Calculations on Co2TiSnO6 (R3) with GGA-PBEsol (remark: doubtful: it includes the strain energy of another functional's geometry) yield an energy of mixing from CoTiO3 and CoSnO3 in the R-3 structure of 30.81 meV/atom.